Simulation summary

- ferroelectric lithium niobate, Ni_i: DD-RSH-CAM (remark: a lower state may be missing; less sure for a partly filled d or f shell; this method missed its lab check) transition level above valence band (+2/+1) 5.03 eV, transition level below conduction band (+2/+1) 1.26 eV
- H out-diffusion at the stepped Ir(211) surface, H at 1.4 at./nm², from its strongest binding site 2.15 to 4.3 Å under the surface to its strongest up to 2.15 Å under it, uncorrected for tunneling: RPBE + harmonic transition-state theory on rescaled rev-vdW-DF2 geometries and vibrations log10 of the rate constant in s⁻¹ (200 °C) 7.5, log10 of the rate constant in s⁻¹ (300 °C) 8.3, log10 of the rate constant in s⁻¹ (400 °C) 8.9
- WSe2 (2H, freestanding monolayer, 2% biaxial tension) with Ta in place of one W atom: HSE06 (remark: such sites, shapes and spins missed their lab check) distance from the Ta atom to its nearest neighbour, Se (charge -1) 2.58 Å, Bader charge of the Ta atom (charge -1) 1.67 e
- bare, unpassivated (110) RuAl, surface Ru atom (bonded to 6 Al and 4 Ru, and to C and Co of the adsorbate; 0.2 Å above the adsorbate-free surface's top heavy atom; one of 2 alike) beside reacted dicobalt hexacarbonyl tert-butylacetylene (split into C10H9Co2O4 (on Al and Ru), 2 × CO (on Ru) and H (on Ru)), adsorbed at an areal density of 1.00/nm²: PBEsol ΔSCF on r²SCAN+rVV10 geometries (remark: its lab check passed, but had no case like this; its calibration, in a metal, may not carry over; other products may be lower) core-level Ru 3d5/2 binding energy (from the Fermi level, calibrated to one measured line) 279.36 eV
- Rh (space group Fm-3m), free-standing 1.76 nm thick (111) film, 8 atomic layers, with 8 H atoms/nm² adsorbed in an ordered layer on the top face: RPBE on rescaled r²SCAN geometries (remark: not checked against measurements; for the clean film: the relaxation wasn't fully converged) adsorption energy per H atom (against ½ H2, negative if bound, without zero-point energy) -0.37 eV
- (110) facet of body-centred cubic Mo with 8.0 H atoms per 100 Å² placed on it at random and then annealed, averaged over 2 configurations, surface cell area 112 Å²: LAK + Boltzmann transport (remark: the same calculation in r2SCAN missed its lab check) diffuseness 1 - p of electron scattering (share of drift momentum lost, 0 if specular) 0.344, added resistivity times thickness per surface of a thick film (averaged over current directions) 3.75 μΩ cm nm, added resistivity times thickness per surface of a thick film (current along [001]) 3.74 μΩ cm nm, added resistivity times thickness per surface of a thick film (current along [1-10]) 3.75 μΩ cm nm
- gaseous SOF, name: fluorooxosulfur: r²SCAN-D4//ωB97X-D3(BJ) (remark: not checked against measurements) vertical ionization energy 10.09 eV, adiabatic ionization energy 9.94 eV, vertical electron affinity 0.78 eV, anion vertical detachment energy 1.36 eV
- MoSi2 (space group I4/mmm), free-standing 0.59 nm thick (101) film, 6 atomic layers, both faces Si-terminated and cut 0.99 Å above the next Mo layer, 300 K, current along [1-1-1]: PBEsol on rescaled r²SCAN geometries (remark: not checked against measurements) ballistic conductance per width (Fermi level shifted by -0.2 eV) 5.02 G₀/nm, ballistic conductance per width (Fermi level shifted by -0.1 eV) 4.82 G₀/nm, ballistic conductance per width (Fermi level shifted by +0.1 eV) 4.56 G₀/nm, ballistic conductance per width (Fermi level shifted by +0.2 eV) 4.82 G₀/nm
- one Li atom on free-standing pristine monolayer 1T-HfSe2, at the transition state for passing through: r²SCAN+rVV10 distance from the sheet's mid-plane 0.02 Å, Bader charge of Li 0.83 e, shortest Li-Se distance 2.27 Å, shortest Li-Hf distance 2.44 Å, deformation energy of the sheet 2.09 eV
- cobalt on the Sc sublattice at the Σ5 (210)[001] symmetric tilt grain boundary in L1₂-ordered Al3Sc, 0.89 solute atoms/nm²: GGA-PBEsol (remark: not checked against measurements) segregation energy from the same sort of site in bulk Al3Sc (negative if bound) (most stable site) -1.03 eV
- Hf adatom on the Al/Hf-terminated (111) surface of CrB-type HfAl, bulk-terminated, minimum-surface-energy termination: GGA-PBEsol (remark: the same calculation in r2SCAN missed its lab check on pure metals' adatoms; its lowest form is Hf on Al's site plus Al adatom) migration barrier (along [10-1]) 1.06 eV, activation energy of diffusion, formation plus migration (along [10-1], stoichiometric crystal at 300 °C) 2.19 eV, migration barrier counted from the lowest metastable state on its path (along [10-1]) 0.76 eV, saddle-point energy relative to the unreconstructed defect (along [10-1]) 0.75 eV
- H loss from cyclo[CCHCHCHCH]* to the surface, giving cyclo[CCCHCHCH]* + H*, on Al/Ni-terminated NiAl(110): harmonic transition-state theory on RPBE//rev-vdW-DF2 log10 of the forward rate constant in s⁻¹ (200 °C) 7.3, log10 of the forward rate constant in s⁻¹ (300 °C) 8.3, log10 of the forward rate constant in s⁻¹ (400 °C) 9.1, log10 of the backward rate constant in s⁻¹ (300 °C, per site at unit coverages) 7.2
- additional lithium atom in the amorphous Na2Si2O5 matrix, +1 charge state, average over supercells: r²SCAN (remark: a learned potential made the glass) Bader charge of Li (at the transition state of migration) 0.92 e, net spin moment (at the transition state of migration) 0 μB, distance from Li to its nearest atom (at the transition state of migration) 1.87 Å, strain energy of the glass (at the transition state of migration) 1.57 eV
- bare Ru(0001) compared with β-Si3N4(0001) terminated by 6.0 OH and 6.0 NH groups per nm², initial uptake of tricarbonyl(trimethylenemethane)ruthenium after the inhibitor acetylacetone (enol) (100 Pa; a layer with a one-molecule gap in each cell wherever it stays), precursor supplied at 10 Pa: transition-state theory on rev-vdW-DF2//r²SCAN+rVV10 (no better than guessing on published processes) (remark: this method missed its lab check on sticking probabilities; first steps on ideal surfaces, not a film's selectivity; the limits are for a further step that takes 1 s or no time; the slab has a lower form; this approach missed its lab check on selectivity; uptake on Ru(0001) is rough; uptake on hydroxylated Si3N4 may be too low) lower limit of log10 of the uptake rate on Ru(0001) over that on hydroxylated Si3N4 (250 °C) 11.1, lower limit of log10 of the uptake rate on Ru(0001) over that on hydroxylated Si3N4 (350 °C) 9.3, upper limit of log10 of the uptake rate on Ru(0001) over that on hydroxylated Si3N4 (250 °C) 13.5, upper limit of log10 of the uptake rate on Ru(0001) over that on hydroxylated Si3N4 (350 °C) 12.3
- reaction Ti(CH3NCH2)(N(CH3)2)3* → Ti(N(CH3)2)3* + CH3NCH2* on Al-terminated γ-TiAl(110): rev-vdW-DF2 (remark: this method missed its lab check; a lower path, on which other bonds change too, may exist) activation barrier from the adsorbed reactant 0.64 eV
- decomposition of chemisorbed or physisorbed CH3CH2CHC to surface-bound CH3CHCHC and H on Co/Si-terminated CoSi(100): rev-vdW-DF2 C-H distance in the transition state (breaking bond) 1.54 Å, magnitude of the transition state's imaginary frequency (rigid slab) 720 cm-1, net Bader charge on the adsorbate in the transition state -1.58 e, zero-point correction to the forward barrier -0.14 eV